Simulation summary

| Crystal | Space group | Case | Theory | Remark | Result | lab value |
|---|---|---|---|---|---|---|
| LiAgGa2Se4 | I-42m, no. 121 | - | r2SCAN meta-GGA | doubtful | average ε∞ 6.390; orientationally averaged refractive index in the long-wavelength limit 2.528 | - |
| PbSn2ZnSe3S | Cm | - | r2SCAN meta-GGA | - | average ε∞ 10.06; orientationally averaged refractive index in the long-wavelength limit 3.172 | - |
| SiPtO4 | I4_1md, no. 109 | - | DFT (PBEsol) | doubtful | average ε∞ 6.545; orientationally averaged refractive index in the long-wavelength limit 2.558 | - |
| SrCaBi2O6 | R3, no. 146 | under biaxial strain of -1.5% in the (10-10) plane | r2SCAN+D3(BJ)-ATM | - | average ε∞ 4.585; orientationally averaged refractive index in the long-wavelength limit 2.141 | - |
| Li3ClBr2 | Imm2, no. 44 | - | DFT (PBEsol) | - | average ε∞ 2.753; orientationally averaged refractive index in the long-wavelength limit 1.659 | - |
| Mg2CdZnSe4 | Amm2, no. 38 | - | r2SCAN meta-GGA | - | average ε∞ 5.222; orientationally averaged refractive index in the long-wavelength limit 2.285 | - |
| Sr2SiGeN4 | I-4, no. 82 | - | r2SCAN+D3(BJ) | - | average ε∞ 4.984; orientationally averaged refractive index in the long-wavelength limit 2.232; birefringence n∥ − n⊥ relative to the optic axis -0.092 | - |
| FrCsKLaI6 | F-43m, no. 216 | - | SG4 | - | average ε∞ 3.202; orientationally averaged refractive index in the long-wavelength limit 1.789; birefringence n∥ − n⊥ relative to the optic axis 0.000 | - |
| YAgS2 | P-3m1, no. 164 | - | EV93 | - | average ε∞ 7.429; orientationally averaged refractive index in the long-wavelength limit 2.726 | - |
| ordered AgTe0.25S1.75 | P1, no. 1 | - | DFT (PBEsol) | doubtful | average ε∞ 9.761; orientationally averaged refractive index in the long-wavelength limit 3.124 | - |
| Mg3ZnS2Se2 | C2, no. 5 | - | SG4 | - | average ε∞ 4.945; orientationally averaged refractive index in the long-wavelength limit 2.224 | - |
| Sc3RbCu2O6 | C2/m, no. 12 | - | AK13 | - | average ε∞ 4.313; onset of the high-absorption region (α ≥ 10/μm) 3.831 eV; spectral reflectance at 589 nm 13.02 %; real refractive index (589 nm) 2.129; absorption index k at 589 nm 0.000; real refractive index (193 nm) 1.834 | - |
| ZnV2O6 | C2, no. 5 | - | HLE16 | - | average ε∞ 4.162; orientationally averaged refractive index in the long-wavelength limit 2.040 | - |
| La3CuO6 | P2/m, no. 10 | - | DFT (PBEsol) | doubtful | average ε∞ 6.157; orientationally averaged refractive index in the long-wavelength limit 2.481 | - |
| CaS3 | Aea2 | - | BLYP | doubtful | average ε∞ 5.904; orientationally averaged refractive index in the long-wavelength limit 2.430 | - |
| HfThCl8 | I-4m2, no. 119 | under biaxial strain of +0.5% in the (110) plane | GAM | - | average ε∞ 3.954; orientationally averaged refractive index in the long-wavelength limit 1.988 | - |
| PdF4 | Fdd2, no. 43 | under biaxial strain of +1.6% in the (001) plane | r2SCAN+D3(BJ)-ATM | doubtful | average ε∞ 4.145; orientationally averaged refractive index in the long-wavelength limit 2.036 | - |
| orthorhombic perovskite LaYO3 | - | - | r2SCAN+D3(BJ)-ATM | - | average ε∞ 4.247; orientationally averaged refractive index in the long-wavelength limit 2.061 | - |
| CsBiO2 | C2/c, no. 15 | - | r2SCAN meta-GGA | - | average ε∞ 3.616; orientationally averaged refractive index in the long-wavelength limit 1.902 | - |
| CaPb4Se2S3 | C2/m | - | DFT (PBEsol) | doubtful | average ε∞ 14.69; orientationally averaged refractive index in the long-wavelength limit 3.832 | - |
| NaCN phase III | - | - | r2SCAN meta-GGA | - | average ε∞ 2.199; orientationally averaged refractive index in the long-wavelength limit 1.483 | NaCN (Fm-3m): refractive index 1.45 (at 590 nm) |
| Cs2TiBr5I | I4mm, no. 107 | - | DFT (PBEsol) | doubtful | average ε∞ 4.469; orientationally averaged refractive index in the long-wavelength limit 2.114 | - |
| Li2BiSbSe4 | P2/m, no. 10 | - | DFT (PBEsol) | doubtful | average ε∞ 13.70; orientationally averaged refractive index in the long-wavelength limit 3.701 | - |
| Rb3TaTeSePo2 | Cm | - | r2SCAN meta-GGA | - | average ε∞ 4.513; orientationally averaged refractive index in the long-wavelength limit 2.124 | - |